Computed values

Calculations on MnP-type MoAs with GGA-PBEsol yield a ⟨γ⟩_Wulff of 1.47 J/m², a fractional area of the dominant set of symmetry-equivalent faces on the Wulff polyhedron of 50 %, a flatness of the minimum-surface-energy crystal shape of 1.08, an equilibrium crystal shape (ECS) elongation of 1.03, a sphericity (Wulff construction) of 0.90 and a formation energy of a 5 nm nanoparticle of -0.093 eV per atom.
Calculations on AuCu3-type YIn3 [Pm-3m] with GGA-PBEsol yield a ⟨γ⟩_Wulff of 0.815 J/m², a flatness of the minimum-surface-energy crystal shape of 1, an equilibrium crystal shape (ECS) elongation of 1, a sphericity (Wulff construction) of 0.91 and a formation energy of a 5 nm nanoparticle of -0.331 eV per atom.
With r2SCAN+rVV10, we obtain for tetragonal GaTa [No. 123] a ⟨γ⟩_Wulff of 1.89 J/m², a flatness of the minimum-surface-energy crystal shape of 1, an equilibrium crystal shape (ECS) elongation of 1.12, a sphericity (Wulff construction) of 0.91 and a formation energy of a 5 nm nanoparticle of 0.082 eV per atom.
With r²SCAN, we obtain for monoclinic TaSc5C4 [No. 5] a ⟨γ⟩_Wulff of 1.508 J/m², a fractional area of the dominant set of symmetry-equivalent faces on the Wulff polyhedron of 54 %, a flatness of the minimum-surface-energy crystal shape of 1.07, an equilibrium crystal shape (ECS) elongation of 1.02, a sphericity (Wulff construction) of 0.87 and a formation energy of a 5 nm nanoparticle of -0.472 eV per atom.
Calculations on tetragonal Hf4CaN5 [No. 87] with r²SCAN yield a ⟨γ⟩_Wulff of 1.45 J/m², a flatness of the minimum-surface-energy crystal shape of 1.07, an equilibrium crystal shape (ECS) elongation of 1, a sphericity (Wulff construction) of 0.82 and a formation energy of a 5 nm nanoparticle of -1.682 eV per atom.
With r²SCAN, we obtain for MoGeSi [I4mm] a ⟨γ⟩_Wulff of 2.025 J/m², a fractional area of the dominant set of symmetry-equivalent faces on the Wulff polyhedron of 32 %, a flatness of the minimum-surface-energy crystal shape of 1, an equilibrium crystal shape (ECS) elongation of 1, a sphericity (Wulff construction) of 0.96 and a formation energy of a 5 nm nanoparticle of -0.032 eV per atom.
Calculations on orthorhombic Al3ZnZr2 [No. 65] with r²SCAN yield a ⟨γ⟩_Wulff of 1.709 J/m², a fractional area of the dominant set of symmetry-equivalent faces on the Wulff polyhedron of 39 %, a flatness of the minimum-surface-energy crystal shape of 1.05, an equilibrium crystal shape (ECS) elongation of 1.07, a sphericity (Wulff construction) of 0.94 and a formation energy of a 5 nm nanoparticle of -0.255 eV per atom.
With r²SCAN, we obtain for Hf2ZnAl3 [R-3m] a ⟨γ⟩_Wulff of 1.91 J/m², a flatness of the minimum-surface-energy crystal shape of 1, an equilibrium crystal shape (ECS) elongation of 1.11, a sphericity (Wulff construction) of 0.97 and a formation energy of a 5 nm nanoparticle of -0.252 eV per atom.
Calculations on monoclinic PuScO4 [No. 13] with r²SCAN yield a ⟨γ⟩_Wulff of 0.896 J/m², a fractional area of the dominant set of symmetry-equivalent faces on the Wulff polyhedron of 54 %, a flatness of the minimum-surface-energy crystal shape of 1.05, an equilibrium crystal shape (ECS) elongation of 1.05, a sphericity (Wulff construction) of 0.85 and a formation energy of a 5 nm nanoparticle of -3.288 eV per atom.
Calculations on anti-CdI2-type Ta2C with r²SCAN yield a ⟨γ⟩_Wulff of 2.84 J/m², a fractional area of the dominant set of symmetry-equivalent faces on the Wulff polyhedron of 75 %, a flatness of the minimum-surface-energy crystal shape of 1, an equilibrium crystal shape (ECS) elongation of 1.01, a sphericity (Wulff construction) of 0.88 and a formation energy of a 5 nm nanoparticle of -0.357 eV per atom.
Calculations on rhombohedral W4Nb [No. 166] with r²SCAN yield a ⟨γ⟩_Wulff of 3.43 J/m², a fractional area of the dominant set of symmetry-equivalent faces on the Wulff polyhedron of 29.2 %, a flatness of the minimum-surface-energy crystal shape of 1, an equilibrium crystal shape (ECS) elongation of 1, a sphericity (Wulff construction) of 0.96 and a formation energy of a 5 nm nanoparticle of 0.383 eV per atom.
Calculations on cubic Laves phase Ni2Sc with r²SCAN yield a ⟨γ⟩_Wulff of 2.077 J/m², a flatness of the minimum-surface-energy crystal shape of 1, an equilibrium crystal shape (ECS) elongation of 1, a sphericity (Wulff construction) of 0.99 and a formation energy of a 5 nm nanoparticle of -0.277 eV per atom.
Calculations on rhombohedral ZrKS2 [No. 166] with r2SCAN+rVV10 yield a ⟨γ⟩_Wulff of 0.50 J/m², a fractional area of the dominant set of symmetry-equivalent faces on the Wulff polyhedron of 92 %, a flatness of the minimum-surface-energy crystal shape of 1, an equilibrium crystal shape (ECS) elongation of 1.09, a sphericity (Wulff construction) of 0.83 and a formation energy of a 5 nm nanoparticle of -1.682 eV per atom.
With r²SCAN, we obtain for cubic Pd6La2B [No. 225] a ⟨γ⟩_Wulff of 1.004 J/m², a flatness of the minimum-surface-energy crystal shape of 1, an equilibrium crystal shape (ECS) elongation of 1, a sphericity (Wulff construction) of 0.91 and a formation energy of a 5 nm nanoparticle of -0.605 eV per atom.
Calculations on rhombohedral BiY4Te3 [No. 166] with r2SCAN+rVV10 yield a ⟨γ⟩_Wulff of 0.63 J/m², a fractional area of the dominant set of symmetry-equivalent faces on the Wulff polyhedron of 86 %, a flatness of the minimum-surface-energy crystal shape of 1.045, an equilibrium crystal shape (ECS) elongation of 1, a sphericity (Wulff construction) of 0.82 and a formation energy of a 5 nm nanoparticle of -1.284 eV per atom.
Calculations on rhombohedral Sn2Pd5Mn3 [No. 166] with r²SCAN yield a ⟨γ⟩_Wulff of 1.178 J/m², a flatness of the minimum-surface-energy crystal shape of 1, an equilibrium crystal shape (ECS) elongation of 1.01 and a formation energy of a 5 nm nanoparticle of -0.363 eV per atom.